First-principles data

Within r2SCAN+rVV10, Y-doped wurtzite GaN with Y on 16.7% of cation sites ((0001) film at 0% biaxial strain, one quasi-random Ga40Y8N48 cell) (remark: not checked against measurements) is found to have a static dielectric tensor component ε11 = ε22 at constant strain (3 ∥ c) of 10.64 and a static dielectric constant along c at fixed strain of 12.55.
Within LDA, wurtzite Al0.75Sc0.25N with La on 16.7% of the cation sites ((0001) film at -3% biaxial strain, one quasi-random Al28Sc12La8N48 cell) (remark: not checked against measurements) is found to have a static dielectric tensor component ε11 = ε22 at constant strain (3 ∥ c) of 13.98 and a static dielectric constant along c at fixed strain of 15.82.
Within r2SCAN+rVV10, Si-doped wurtzite AlN with Si on 12.5% of cation sites and charge-compensating vacancies on 4.17% of cation sites (stress-free, one quasi-random Al40Si6N48 cell) is found to have a static dielectric tensor component ε11 = ε22 at constant strain (3 ∥ c) of 7.95 and a static dielectric constant along c at fixed strain of 9.47.
Within HSE, Gd-doped wurtzite Al₀.₆₇Sc₀.₃₃N with Gd on 4.17% of cation sites (stress-free, one quasi-random Al30Sc16Gd2N48 cell) is found to have a static dielectric tensor component ε11 = ε22 at constant strain (3 ∥ c) of 9.59 and a static dielectric constant along c at fixed strain of 13.45.
wurtzite AlN with Sc on 41.7% of the cation sites, with the dopants confined to every second basal plane (stress-free, Al28Sc20N48 cell) was studied in HSE, where its static dielectric tensor component ε11 = ε22 at constant strain (3 ∥ c) equals 9.84 and its static dielectric constant along c at fixed strain equals 11.68.
Within r²SCAN, wurtzite GaN with In on 33.3% of the cation sites ((0001) film at +3% biaxial strain, one quasi-random Ga32In16N48 cell) (remark: not checked against measurements) is found to have a static dielectric tensor component ε11 = ε22 at constant strain (3 ∥ c) of 11.98 and a static dielectric constant along c at fixed strain of 12.58.
Within LDA, wurtzite ZnO with Li on 16.7% of the cation sites and Al on 16.7% of the cation sites (stress-free, one quasi-random Zn32Li8Al8O48 cell) (remark: not checked against measurements) is found to have a static dielectric tensor component ε11 = ε22 at constant strain (3 ∥ c) of 8.75 and a static dielectric constant along c at fixed strain of 9.45.
Hf-doped wurtzite AlN with Hf on 6.25% of cation sites and charge-compensating vacancies on 2.08% of cation sites ((0001) film at 0% biaxial strain, one quasi-random Al44Hf3N48 cell) was studied in GGA-PBEsol (remark: not checked against measurements), where its static dielectric tensor component ε11 = ε22 at constant strain (3 ∥ c) equals 8.79 and its static dielectric constant along c at fixed strain equals 10.75.